Task: estimate the r2SCAN with spin–orbit coupling result for C$_{18}$H$_{36}$B$_{20}$Cu$_2$ (P$\bar{1}$).
Answer: hole-band spin splitting 0.00 meV, valence-band spin-splitting strength α$_v$ 0.00 eV Å, magnitude of the conduction-band spin splitting 0.00 meV and conduction-band spin-splitting constant α 0.00 eV Å

Q: What does DFT (r2SCAN) give for Ca$_2$Cu$_4$ZnSi$_3$ (P$\bar{4}$m2)?
A: The V$_{zz}$(Ca) is 1.14 ×10²¹ V/m², the quadrupole asymmetry parameter for calcium is 0.23, the Ca quadrupolar coupling constant C$_Q$ (absolute value) is 1.12 MHz, the highest Ca NQR frequency is 0.239 MHz, the V$_{zz}$(Zn) is 1.32 ×10²¹ V/m² and the quadrupole asymmetry parameter for zinc is 0.00.

Q: What does r2SCAN+rVV10 give for NH4OCN (P4/nmm)?
A: The V$_{zz}$(O) is 9.62 ×10²¹ V/m², the quadrupole asymmetry parameter for oxygen is 0.00, the O quadrupolar coupling constant C$_Q$ (absolute value) is 5.96 MHz and the highest O NQR frequency is 1.79 MHz.

Task: estimate the hybrid DFT (HSE06) result for PN$_4$H$_8$Cl (Pbcn).
Answer: calculated electronic band gap 6.51 eV

Task: estimate the r2SCAN+rVV10 result for C$_{20}$H$_{15}$Br$_2$NO (P$\bar{1}$).
Answer: distance to the convex hull 254 meV/atom, E$_{coh}$ per atom 5.13 eV per atom and ρ 1.74 g/cm³

Q: What does DFT (r2SCAN) give for Mn$_4$As$_3$P (Pmm2)?
A: The Drude plasma energy ħΩ_p is 4.94 eV, the root mean square (RMS) electron velocity on the Fermi surface is 6.22 ×10⁵ m/s, the product of electrical resistivity ρ and carrier mean free path λ is 13.3 ×10⁻¹⁶ Ω m², the minimum unscreened plasma frequency is 4.70 eV, the maximum plasma frequency is 5.28 eV and the ρ$_{0λ}$ along the best axis is 11.5 ×10⁻¹⁶ Ω m².

Task: estimate the DFT (r2SCAN) result for Rh$_7$Ga (Fm$\bar{3}$m).
Answer: average Bader volume per Rh atom 14.2 Å³ and average Bader volume per Ga atom 10.6 Å³

Task: estimate the hybrid DFT (HSE06) result for Tl$_2$ZnPu$_3$O$_{12}$ (C2/m).
Answer: calculated smallest valence-to-conduction band separation at the same k-point 2.58 eV

Q: What does r2SCAN+rVV10 give for ZnPaCl$_6$ (C2/m)?
A: The volume is 26.1 Å3/atom.

Task: estimate the r2SCAN+rVV10 result for C14H18Br2I2N2 (P-1).
Answer: distance to the convex hull 171 meV/atom, E$_{coh}$ per atom 4.46 eV per atom, ρ 2.32 g/cm³ and spin-orbit-corrected formation energy per atom -0.102 eV per atom

Q: What does DFT (r2SCAN) give for RhPtSn$_4$ (P4/mmm)?
A: The electronic density of states at the Fermi level N(E$_F$) is 0.27 per eV per atom.

Task: estimate the DFT (r2SCAN) result for Ag4Te2Se (C2/m).
Answer: partial DOS of Ag 4d states at E$_F$ per eV and Ag atom 0.039, partial DOS of Te 5s states at E$_F$ per eV and Te atom 0.013, partial DOS of Te 5p states at E$_F$ per eV and Te atom 0.31 and partial DOS of Se 4p states at E$_F$ per eV and Se atom 0.15